Computed values

Formula & System & Method & Remark & Conversion-step reaction energy (negative = exothermic) [eV] \\
\hline
bare bixbyite In2O3(111) & reaction In* + MoF6(g) → [1 Mo in In's place, with 3 F adsorbed]* + InF3(g) at a top In atom (originally bonded to 5 O), 1.78 nm² cell & r²SCAN+rVV10 & not checked against measurements & -0.95 \\
bare MgO(100) & reaction Mg* + TiF4(g) → [1 Ti in Mg's place, with 2 F adsorbed]* + MgF2(g) at a top Mg atom (originally bonded to 5 O), 1.41 nm² cell & ωB97M-V//r²SCAN+rVV10 & not checked against measurements & 0.95 \\
clean Cr$_{2}$O$_{3}$(01$\bar{1}$2) & reaction Cr* + NbF5(g) → [1 Nb in Cr's place, with 2 F adsorbed]* + CrF3(g) at a top Cr atom (originally bonded to 5 O), cell area 1.32 nm² & RPBE//r²SCAN+rVV10 & not checked against measurements & 0.49 \\
clean amorphous HfO$_{2}$ surface & reaction Hf* + TaCl5(g) → [1 Ta in Hf's place, with 1 Cl adsorbed]* + HfCl4(g) at a top Hf atom (originally bonded to 5 O), cell area 1.19 nm² & RPBE//r²SCAN+rVV10 & not checked against measurements; one patch of a glass that a learned potential made & -0.96 \\
clean monoclinic ZrO$_{2}$($\bar{1}$11) surface & reaction Zr* + TaF5(g) → [1 Ta in Zr's place, with 1 F adsorbed]* + ZrF4(g) at a top Zr atom (originally bonded to 6 O), cell area 1.33 nm² & r²SCAN+rVV10 & not checked against measurements & -0.67 \\
unmodified (10$\bar{1}$0) surface of B4-type (wurtzite) ZnO & reaction Zn* + Al(CH3)3(g) → [1 Al in Zn's place, with 1 CH3 adsorbed]* + Zn(CH3)2(g) at a top Zn atom (originally bonded to 3 O), cell area 1.34 nm² & HSE06-D3(BJ)//r²SCAN+rVV10 & not checked against measurements & -2.76 \\
clean Cu$_{2}$O(111) & reaction Cu* + NbF5(g) → [1 Nb in Cu's place, with 4 F adsorbed]* + CuF(g) at a top Cu atom (originally bonded to 1 O), cell area 1.24 nm² & RPBE//r²SCAN+rVV10 & not checked against measurements; another spin state is close in energy; its electronic state is in doubt; the new atom lies far from the old one's site & 1.57 \\
clean amorphous Al$_{2}$O$_{3}$ surface & reaction Al* + BF3(g) → [1 B in Al's place]* + AlF3(g) at a top Al atom (originally bonded to 3 O), cell area 1.11 nm² & rev-vdW-DF2//r²SCAN+rVV10 & not checked against measurements; one patch of a glass that a learned potential made & -0.35 \\
bare anatase TiO2(101) & reaction Ti* + 2 BF3(g) → [2 B in Ti's place, with 2 F adsorbed]* + TiF4(g) at a top Ti atom (originally bonded to 5 O), 1.55 nm² cell & rev-vdW-DF2//r²SCAN+rVV10 & not checked against measurements & -0.54 \\
(110) face of rutile SnO$_{2}$ without adsorbates & reaction Sn* + 2 BCl3(g) → [2 B in Sn's place, with 2 Cl adsorbed]* + SnCl4(g) at a top Sn atom (originally bonded to 5 O), cell area 1.29 nm² & r²SCAN+rVV10 & not checked against measurements; sensitive to the slab's thickness & -4.03 \\
bare (010) surface of β-Ga$_{2}$O$_{3}$ & reaction Ga* + GeCl4(g) → [1 Ge in Ga's place, with 1 Cl adsorbed]* + GaCl3(g) at a top Ga atom (originally bonded to 3 O), cell area 1.37 nm² & RPBE//r²SCAN+rVV10 & not checked against measurements; the surface is metastable, as it has a lower form & -1.64 \\
clean (111) surface of bixbyite Y$_{2}$O$_{3}$ & reaction Y* + WCl6(g) → [1 W in Y's place, with 3 Cl adsorbed]* + YCl3(g) at a top Y atom (originally bonded to 5 O), cell area 1.94 nm² & HSE06-D3(BJ)//r²SCAN+rVV10 & not checked against measurements & -7.67 \\